Calculated properties

We ran PW91 on tetragonal LiLaBi2 (P4/nmm) (+1.5% uniaxial strain along [110], other dimensions held) (remark: doubtful) and found that its DOS near E_F (about ±0.2 eV) is 0.288 states/eV per atom. When cubic Rh3Ge (Pm-3m) (on the lattice of Pd3Ge) is calculated with revTPSS, the DOS near E_F (about ±0.2 eV) is 1.312 states/eV per atom and the ⟨v_F⟩ is 2.196 10⁵ m/s. When CsCl-type ruthenium aluminide is calculated with LDA, the DOS near E_F (about ±0.2 eV) is 0.753 states/eV per atom and the ⟨v_F⟩ is 5.819 10⁵ m/s. When LaRu3Si2 (P6/mmm) is calculated with WC, the DOS near E_F (about ±0.2 eV) is 0.926 states/eV per atom.